We ran PET-OMat-S (machine-learned potential) on GeInN₂Ta₄ in #187 (remark: without LO-TO splitting) and found that its top optical phonon is 519 cm-1.

When Ag₃AuIn₂La₂Mg₂ in #5 (in the Mg₂La₂Ag₃AuAl₂ lattice) is calculated with DFT-PBEsol (remark: without LO-TO splitting), the top optical phonon is 264 cm-1.